Calculated properties

| formula | space group | system | functional | result |
|---|---|---|---|---|
| Bi6GeTe10 | R-3m, rhombohedral | - | HSE06+SOC | thermopower of the undoped material at room temperature assuming DOS-proportional scattering -33 μV K⁻¹; thermopower of the undoped material at 600 K assuming DOS-proportional scattering -43 μV K⁻¹; thermopower of the undoped material at 900 K assuming DOS-proportional scattering -54 μV K⁻¹ |
| SiS2-type BeBr2 | - | - | r2SCAN | fixed-lattice dE_VBM/dT at room temperature 0.38 meV/K; VBM ZPR (fixed lattice) 156 meV; fixed-lattice ΔE_VBM(300 K) 231 meV |
| Zn3GaB6PO12 | R3m | - | r2SCAN | frequency of the most intense IR-active phonon 920 cm⁻¹; absolute infrared intensity of the most intense band 4328 km/mol; total infrared intensity 21325 km/mol; highest LO frequency of the IR-active modes 1171 cm⁻¹ |
| MgHgZn2S4 | I-42m, tetragonal | - | r2SCAN | rms displacement of S along c at 298 K 0.100 Å; √⟨u_⊥c²⟩ of S at 298 K 0.101 Å |
| PtSeS | P3m1, trigonal | at 600 K | r2SCAN+rVV10 | lattice thermal conductivity κL 26 W m-1 K-1; lattice thermal conductivity κl in the absence of isotopic disorder 26 W m-1 K-1; κ_lat (grain size 100 nm) 15 W m-1 K-1; phononic thermal diffusivity 13 mm²/s; volumetric specific heat at constant volume 2.04 MJ/(m³ K); anharmonic phonon line width in % of frequency (heat-capacity-weighted average) 0.83 |
| CaFe2O4-type BaDy2O4 | - | - | r2SCAN | static dielectric constant 18 |
| BaP | P-62m, hexagonal | - | r2SCAN+rVV10 and r2SCAN | frequency of the most intense Raman mode 73 cm⁻¹; percent area of the most intense Raman band 32; scattering efficiency of the strongest Raman line 2600 ×10⁻⁹ per cm per sr; total Raman scattering efficiency S 8000 ×10⁻⁹ per cm per sr; average electronic contribution to the dielectric constant 7.14 |
| Sr3AlAs3 | Cmce, orthorhombic | at 600 K | r2SCAN+rVV10 | median mean free path Λ of thermal energy carriers 16 nm; median velocity of the phonons responsible for heat conduction 2.2 km s⁻¹; median relaxation time τ of the heat carriers 5.8 ps |